Simulation summary

According to HSE06 hybrid DFT, CdMgSSe (space group P3m1) has a calculated direct band gap of 2.402 eV.
At the DFT (PBEsol) level, ZrHfY4P6 (space group Cmmm) (remark: doubtful: it relaxed to a cell whose proportions differ from the given one's by over 8%) shows a B_0 of 110 GPa.
At the MACE-MPA-0+D3(BJ) (machine-learned potential) level, CdLiKO2 (space group C2/m) shows a ΔH_f of -1.53 eV/atom.
According to r2SCAN meta-GGA, Au2SrBa3O4Br2 (space group Cm) has an average Br-site bond length (18 nearest neighbors) of 3.845 Å.
At the r2SCAN meta-GGA level, Ac2Cs2SeS3 (space group Pm) (under uniaxial strain of -0.8% in the [100] direction) shows a lowest optical-branch frequency at the BZ center (negative for an imaginary mode) of 41.16 cm^-1, a mean clamped-ion dielectric constant of 4.206 and a directionally averaged long-wavelength refractive index of 2.051.
At the HSE06 hybrid DFT level, TiWSi2C4 (space group P3m1) shows a calculated band gap of 0.00 eV.
At the r2SCAN meta-GGA level, potassium metaaluminate (KAlO2) (space group Pna21) shows a ΔH_f of -2.80 eV/atom. In experiments on KAlO2 (Pbca), the formation enthalpy is -1141 kJ/mol, or -2.956 eV/atom (298 K).
At the r2SCAN meta-GGA level, Cu3AsTe2Se2 (space group C2) shows a ΔH_f of -0.12 eV/atom.
According to HSE06 hybrid DFT, AlInPSb (space group Pmm2) (-3% (001) biaxial strain, out-of-plane dimension fixed) has a calculated direct band gap of 0.962 eV.
At the PET-OMat-S (machine-learned potential) level, Al2MoTi3 (space group P-3m1) shows a ΔH_f of -0.36 eV/atom.
According to RPA@r2SCAN, Fe2O3 (space group R-3c) (remark: doubtful: the run may have ended in a false, metastable or unconverged electronic or spin state) has a ΔH_f of -1.29 eV/atom. When it is measured, the formation enthalpy is -824.2 kJ/mol.
At the PET-OMat-S (machine-learned potential) level, NiCo (space group Fddd) shows a maximum zone-centre vibrational frequency of the computational cell of 277.1 cm^-1.
According to PET-OMat-S (machine-learned potential), AlGaScN3 (space group P3m1) has a ΔH_f of -1.03 eV/atom.
According to DFT (PBEsol), Ag8SF6 (space group R-3) (+1.5% biaxial strain in the (10-10) plane) has a strain energy E_s of 0.700 meV atom⁻¹ and a half-trace of the in-plane stress tensor (compression negative) of 0.463 GPa.
At the HSE06 hybrid DFT level, Sc3AlN4 (space group R-3m) (-1% biaxial strain in the (0001) plane) shows a calculated direct band gap of 2.580 eV.
According to AM05, Zn2Au2Sr (space group Fmmm) has a cell volume per atom of 20.9 Å3/atom.
According to DFT (PBEsol), Sc3YO8 (space group Cm) (ε_biax = -1.6% in the (010) plane) has a lowest optical-branch frequency at the BZ center (negative for an imaginary mode) of 154.5 cm^-1, a mean clamped-ion dielectric constant of 4.750 and a directionally averaged long-wavelength refractive index of 2.179.
At the r2SCAN meta-GGA level, Al2CuAgTe4 (space group I-4) (ε_biax = +3% in the (100) plane) shows a unit-cell parameter c of 12.48 Å, a ρ of 5.148 g/cm3, an average nearest-neighbor distance of 2.652 Å, a smallest first-neighbour distance of tellurium of 2.619 Å, a maximum first-shell bond length around tellurium of 2.794 Å and an out-of-plane strain normal to (100) of -3.606 %.
At the DFT (PBEsol) level, Pb2HfGeO8 (space group Pmmm) shows a polycrystalline shear modulus in the Voigt-Reuss-Hill approximation of 68.54 GPa, a Young's modulus (Voigt–Reuss–Hill average) of 181.3 GPa, a Poisson's ratio ν_H in the Hill approximation of 0.323, an isotropic aggregate V_P of 5.479 km s⁻¹, a transverse sound velocity v_t of the polycrystalline aggregate of 2.803 km s⁻¹ and a θ_D from elastic constants of 401.9 K.
At the DFT (PBEsol) level, Al2In3P2Sb3 (space group R3m) (remark: without LO-TO splitting) shows a top zone-centre optical mode of 402 cm^-1.
According to PET-OMat-S (machine-learned potential), SnAuSb2 (space group Cmmm) has a lowest optical-branch frequency at the BZ center (negative for an imaginary mode) of 50.80 cm^-1.
According to PBE0-1/3, Li2GeSSe2 (space group Cmc21) has a lowest optical-branch frequency at the BZ center (negative for an imaginary mode) of 58.20 cm^-1.
At the optB88-vdW level, Al2V5TiC4 (space group P3m1) (remark: doubtful: it includes the strain energy of another functional's geometry) shows a ΔH_f of -0.63 eV/atom.
According to r2SCAN meta-GGA, CuAu-ordered Ga0.5Al0.5N has a cell volume per atom of 10.9 Å3/atom.
According to GW (G₀W₀@r2SCAN), β-zirconium nitride bromide has a calculated direct band gap of 3.020 eV.
At the HISS level, Ge2CSi5 (space group I-4) shows a calculated band gap of 1.14 eV.
At the DFT (PBEsol) level, AgSc2Cd (space group P4/mmm) shows a cell volume per atom of 20.3 Å3/atom.
At the DFT (PBEsol) level, InAl2Y3N6 (space group C2/m) shows a reciprocal of the direction-averaged inverse hole effective mass of 0.592 m₀.
According to r2SCAN meta-GGA, Ga2SbS4 (space group I4/m) has a lowest optical-branch frequency at the BZ center (negative for an imaginary mode) of -37.09 cm^-1.
At the DFT-LDA level, ordered GeS1.5Te0.5 (space group P3m1) shows a DOS within ~0.2 eV of E_F of 0.364 states/eV per atom.
According to LDA (VWN), Zr4RuPd (space group P4/mmm) has a DOS within ~0.2 eV of E_F of 0.847 states/eV per atom.
According to r2SCAN meta-GGA, TiW3Si8 (space group Pmmm) has a DOS within ~0.4 eV of E_F of 0.225 states/eV per atom.